First-principles data

amorphous Al₂O₃ with 7.2 OH/nm², Mo(CO)6 adsorbed on a full inhibitor layer of trichloro(propyl)silane (bound by Si(nPr)Cl3 + H* → SiC3H7Cl2* + HCl; 2.7 per nm²), less one molecule per cell,, 1.11 nm² supercell | transition-state theory on ωB97M-V//r2SCAN+rVV10 (remark: not checked against measurements; one patch of a glass that a learned potential made; the slab has a lower form; with estimated vibrations) | Arrhenius activation energy Ea,des for desorption of the intact molecule, T = 250 °C 0.78 eV | log10 of the rate coefficient for molecular desorption in s⁻¹ at 150 °C 7.1 | log10 of the rate coefficient for molecular desorption in s⁻¹ at 250 °C 8.9 | log10 of the rate coefficient for molecular desorption in s⁻¹ at 350 °C 10.1
clean TiN(100), MoCl5 adsorbed on a full inhibitor layer of pyrrole (bound by pyrrole → C4H4N* + ½ H2; 3.9 per nm²), less one molecule per cell,, 1.78 nm² supercell | transition-state theory on rev-vdW-DF2//r2SCAN+rVV10 (remark: not checked against measurements; with estimated vibrations) | Arrhenius activation energy Ea,des for desorption of the intact molecule, T = 400 °C 2.01 eV | log10 of the rate coefficient for molecular desorption in s⁻¹ at 250 °C -0.2 | log10 of the rate coefficient for molecular desorption in s⁻¹ at 400 °C 4.2 | log10 of the rate coefficient for molecular desorption in s⁻¹ at 550 °C 6.9
clean Ru(0001), MoCl5 adsorbed on a full inhibitor layer of butylphosphonic acid (bound by BuPO3H2 → PC4H10O3* + ½ H2; 5.7 per nm²), 1.57 nm² supercell | transition-state theory on optB88-vdW//r2SCAN+rVV10 (remark: not checked against measurements; each molecule is taken to wait as the bound ion; the adsorbed precursor is ionized, so this holds only at about one per cell; the reference layer relaxed to a lower form; with estimated vibrations) | Arrhenius activation energy Ea,des for desorption of the intact molecule, T = 400 °C 1.66 eV | log10 of the rate coefficient for molecular desorption in s⁻¹ at 250 °C 0.8 | log10 of the rate coefficient for molecular desorption in s⁻¹ at 400 °C 4.4 | log10 of the rate coefficient for molecular desorption in s⁻¹ at 550 °C 6.6
amorphous SiO₂ with 4.1 OH/nm², tris(dimethylamino)(methyl)silane adsorbed, 1.45 nm² supercell | transition-state theory on ωB97M-V//r2SCAN+rVV10 (remark: not checked against measurements; one patch of a glass that a learned potential made; the slab has a lower form) | Arrhenius activation energy Ea,des for desorption of the intact molecule, T = 250 °C 1.12 eV | log10 of the rate coefficient for molecular desorption in s⁻¹ at 150 °C 7.1 | log10 of the rate coefficient for molecular desorption in s⁻¹ at 250 °C 9.7 | log10 of the rate coefficient for molecular desorption in s⁻¹ at 350 °C 11.4 | log10 of the rate coefficient for molecular desorption in s⁻¹ at 450 °C 12.6
clean W(110), 1-octanethiol adsorbed, 1.48 nm² supercell | transition-state theory on optB88-vdW//r2SCAN+rVV10 (remark: not checked against measurements) | Arrhenius activation energy Ea,des for desorption of the intact molecule, T = 250 °C 2.28 eV | log10 of the rate coefficient for molecular desorption in s⁻¹ at 150 °C -7.1 | log10 of the rate coefficient for molecular desorption in s⁻¹ at 250 °C -1.8 | log10 of the rate coefficient for molecular desorption in s⁻¹ at 350 °C 1.7 | log10 of the rate coefficient for molecular desorption in s⁻¹ at 450 °C 4.2
AlN(0001) slab in which three of every four top aluminum atoms carry NH₂ and the fourth carries NH₃, tricarbonyl(trimethylenemethane)ruthenium adsorbed, 1.00 nm² supercell | transition-state theory on optB88-vdW//r2SCAN+rVV10 (remark: not checked against measurements; the polar slab has an unscreened field) | Arrhenius activation energy Ea,des for desorption of the intact molecule, T = 250 °C 0.52 eV | log10 of the rate coefficient for molecular desorption in s⁻¹ at 150 °C 10.7 | log10 of the rate coefficient for molecular desorption in s⁻¹ at 250 °C 11.9 | log10 of the rate coefficient for molecular desorption in s⁻¹ at 350 °C 12.7
amorphous Si₃N₄ bearing 4.3 fluorine atoms and 4.3 NH groups per square nanometer, RuO4 adsorbed, 1.16 nm² supercell | transition-state theory on r2SCAN+rVV10 (remark: not checked against measurements; one patch of a glass that a learned potential made; the slab has a lower form) | Arrhenius activation energy Ea,des for desorption of the intact molecule, T = 250 °C 0.47 eV | log10 of the pre-exponential factor for molecular desorption in s⁻¹ at 250 °C 15.2 | log10 of the rate coefficient for molecular desorption in s⁻¹ at 150 °C 9.6 | log10 of the rate coefficient for molecular desorption in s⁻¹ at 250 °C 10.7 | log10 of the rate coefficient for molecular desorption in s⁻¹ at 350 °C 11.4 | log10 of the rate coefficient for molecular desorption in s⁻¹ at 450 °C 11.9
bare Mo(110), MoCl5 adsorbed on a full inhibitor layer of acetic acid (bound by AcOH → C2H3O* + O* + ½ H2; 3.9 per nm²), less one molecule per cell,, 1.54 nm² cell | transition-state theory on rev-vdW-DF2//r2SCAN+rVV10 (remark: not checked against measurements; with estimated vibrations) | Arrhenius activation energy Ea,des for desorption of the intact molecule, T = 400 °C 2.96 eV | log10 of the rate coefficient for molecular desorption in s⁻¹ at 250 °C -10.5 | log10 of the rate coefficient for molecular desorption in s⁻¹ at 400 °C -4.1 | log10 of the rate coefficient for molecular desorption in s⁻¹ at 550 °C -0.1
amorphous WO3 with 4.1 OH per nm² (a model of tungsten's native oxide), butanethiol adsorbed, 1.46 nm² cell | transition-state theory on r2SCAN+rVV10 (remark: not checked against measurements; one patch of a glass that a learned potential made) | Arrhenius activation energy Ea,des for desorption of the intact molecule, T = 250 °C 0.78 eV | log10 of the pre-exponential factor for molecular desorption in s⁻¹ at 250 °C 17.2 | log10 of the rate coefficient for molecular desorption in s⁻¹ at 150 °C 8.0 | log10 of the rate coefficient for molecular desorption in s⁻¹ at 250 °C 9.8 | log10 of the rate coefficient for molecular desorption in s⁻¹ at 350 °C 10.9 | log10 of the rate coefficient for molecular desorption in s⁻¹ at 450 °C 11.8
p(2×2) asymmetric-dimer structure of clean Si₀.₅Ge₀.₅(100), methylsilane adsorbed, 1.22 nm² supercell | transition-state theory on optB88-vdW//r2SCAN+rVV10 (remark: not checked against measurements; one random arrangement of the alloy) | Arrhenius activation energy Ea,des for desorption of the intact molecule, T = 250 °C 0.47 eV | log10 of the rate coefficient for molecular desorption in s⁻¹ at 150 °C 10.0 | log10 of the rate coefficient for molecular desorption in s⁻¹ at 250 °C 11.1 | log10 of the rate coefficient for molecular desorption in s⁻¹ at 350 °C 11.8 | log10 of the rate coefficient for molecular desorption in s⁻¹ at 450 °C 12.3
amorphous HfO₂ with 6.7 OH/nm², trimethylindium adsorbed, 1.19 nm² supercell | transition-state theory on HSE06-D3(BJ)//r2SCAN+rVV10 (remark: not checked against measurements; one patch of a glass that a learned potential made) | Arrhenius activation energy Ea,des for desorption of the intact molecule, T = 250 °C 1.27 eV | log10 of the rate coefficient for molecular desorption in s⁻¹ at 150 °C 3.1 | log10 of the rate coefficient for molecular desorption in s⁻¹ at 250 °C 6.0 | log10 of the rate coefficient for molecular desorption in s⁻¹ at 350 °C 8.0 | log10 of the rate coefficient for molecular desorption in s⁻¹ at 450 °C 9.4
clean Cu(111), SiH2I2 adsorbed on a full inhibitor layer of butanethiol (bound by BuSH → C4H9S* + ½ H2; 6.1 per nm²), less one molecule per cell,, 1.48 nm² supercell | transition-state theory on optB88-vdW//r2SCAN+rVV10 (remark: not checked against measurements; with estimated vibrations) | Arrhenius activation energy Ea,des for desorption of the intact molecule, T = 400 °C 0.76 eV | log10 of the rate coefficient for molecular desorption in s⁻¹ at 250 °C 9.5 | log10 of the rate coefficient for molecular desorption in s⁻¹ at 400 °C 11.2 | log10 of the rate coefficient for molecular desorption in s⁻¹ at 550 °C 12.2
OH-covered Cu₂O(100) (5.6 bridging OH per nm²), a model for native Cu oxide, bis(acetylacetonato)dicarbonylruthenium adsorbed, 1.43 nm² supercell | transition-state theory on HSE06-D3(BJ)//r2SCAN+rVV10 (remark: not checked against measurements) | Arrhenius activation energy Ea,des for desorption of the intact molecule, T = 250 °C 1.10 eV | log10 of the rate coefficient for molecular desorption in s⁻¹ at 150 °C 6.1 | log10 of the rate coefficient for molecular desorption in s⁻¹ at 250 °C 8.6 | log10 of the rate coefficient for molecular desorption in s⁻¹ at 350 °C 10.3 | log10 of the rate coefficient for molecular desorption in s⁻¹ at 450 °C 11.5
disordered RuO2 layer on Ru(0001), with 3.8 OH per nm² (a model of ruthenium's native oxide), (dimethylamino)trimethylsilane adsorbed, 1.57 nm² cell | transition-state theory on rev-vdW-DF2//r2SCAN+rVV10 (remark: not checked against measurements; includes a change of the surface's moments; includes a rearrangement of the surface; its electronic state is in doubt; one patch of a glass that a learned potential made) | Arrhenius activation energy Ea,des for desorption of the intact molecule, T = 250 °C 1.15 eV | log10 of the rate coefficient for molecular desorption in s⁻¹ at 150 °C 6.0 | log10 of the rate coefficient for molecular desorption in s⁻¹ at 250 °C 8.7 | log10 of the rate coefficient for molecular desorption in s⁻¹ at 350 °C 10.4 | log10 of the rate coefficient for molecular desorption in s⁻¹ at 450 °C 11.7